DFT-r2SCAN gives an O atom (bonded to 2 Ga and 1 Zn at 1.80 to 2.00 Å) in low-density non-crystalline InGaZnO4 (mass density 5.53 g/cm³) (defect-free, quenched sample 2) (remark: such values missed their lab check; a learned potential made the glass) a quadrupole coupling C_Q of ¹⁷O of -4.08 MHz and a field-gradient asymmetry η of 0.83.